DFT results

formula; symmetry; theory; result; experiment
La2ThSe5; Pnma; r²SCAN+rVV10; "electron density of states mass 0.78 m_e; effective density of conduction states at 300 K 1.7e+19 per cm³; distance to the next conduction band 0.27 eV; hole mass 0.71 m_e; hole density of states mass 0.71 m_e; effective density of valence states at 300 K 1.5e+19 per cm³"; -
Rb2CdPb; Cmcm; DFT (r2SCAN); "electron density of states mass 0.65 m_e; effective density of conduction states at 300 K 1.3e+19 per cm³; distance to the next conduction band 0.12 eV; hole mass 1.1 m_e; hole density of states mass 1.3 m_e; effective density of valence states at 300 K 3.8e+19 per cm³"; -
KSiBO4; P31c; DFT (r2SCAN); "electron density of states mass 0.53 m_e; effective density of conduction states at 300 K 9.8e+18 per cm³; distance to the next conduction band 1.90 eV; hole mass 2.3 m_e; hole density of states mass 4.9 m_e; effective density of valence states at 300 K 2.7e+20 per cm³"; -
C10H13BrO2; P21; r²SCAN+rVV10; "electron density of states mass 13 m_e; effective density of conduction states at 300 K 1.2e+21 per cm³; distance to the next conduction band 0.00 eV; hole mass 14 m_e; hole density of states mass 9.8 m_e; effective density of valence states at 300 K 7.7e+20 per cm³"; -
BaZnSnS4; Fdd2; r²SCAN+rVV10; "electron density of states mass 0.58 m_e; effective density of conduction states at 300 K 1.1e+19 per cm³; distance to the next conduction band 0.03 eV; hole mass 1.5 m_e; hole density of states mass 2.4 m_e; effective density of valence states at 300 K 9.3e+19 per cm³"; -
La2GeBrCl; P3m1; r²SCAN+rVV10; "electron density of states mass 1.2 m_e; effective density of conduction states at 300 K 3.2e+19 per cm³; distance to the next conduction band 1.64 eV; hole mass 2.0 m_e; hole density of states mass 4.8 m_e; effective density of valence states at 300 K 2.7e+20 per cm³"; -
K2B4O5(OH)4; Pbcn; DFT (r2SCAN); "electron density of states mass 0.64 m_e; effective density of conduction states at 300 K 1.3e+19 per cm³; distance to the next conduction band 0.49 eV; hole mass 18 m_e; hole density of states mass 11 m_e; effective density of valence states at 300 K 8.9e+20 per cm³"; -
rocksalt MnTe; Fm-3m; r²SCAN+rVV10; "electron density of states mass 0.67 m_e; effective density of conduction states at 300 K 1.4e+19 per cm³; distance to the next conduction band of its spin 0.41 eV; hole mass 0.28 m_e; hole density of states mass 0.69 m_e; effective density of valence states at 300 K 1.4e+19 per cm³"; MnTe (hexagonal, P63/mmc): hole mass 0.3 m_e (single crystal, 6e+18 carriers per cm³, 100 K, p-type, from thermopower and resistivity)
Rb4Sn3Cl10; I4/mmm; r²SCAN+rVV10; "electron density of states mass 0.92 m_e; effective density of conduction states at 300 K 2.2e+19 per cm³; distance to the next conduction band 0.00 eV; hole mass 0.18 m_e; hole density of states mass 0.40 m_e; effective density of valence states at 300 K 6.5e+18 per cm³"; -
TlBiVI6; P312; r²SCAN+U+rVV10; "electron density of states mass 3.4 m_e; effective density of conduction states at 300 K 1.6e+20 per cm³; distance to the next conduction band of its spin 0.00 eV; hole mass 10 m_e; hole density of states mass 8.7 m_e; effective density of valence states at 300 K 6.5e+20 per cm³"; -
TiHSeCl; R3m; r²SCAN+rVV10; "electron density of states mass 5.3 m_e; effective density of conduction states at 300 K 3.1e+20 per cm³; distance to the next conduction band 0.19 eV; hole mass 0.89 m_e; hole density of states mass 3.3 m_e; effective density of valence states at 300 K 1.5e+20 per cm³"; -
Ba2LuPaO6; Fm-3m; DFT (r2SCAN); "electron density of states mass 43 m_e; effective density of conduction states at 300 K 7.1e+21 per cm³; distance to the next conduction band 0.56 eV; hole mass 1.1 m_e; hole density of states mass 8.2 m_e; effective density of valence states at 300 K 5.9e+20 per cm³"; -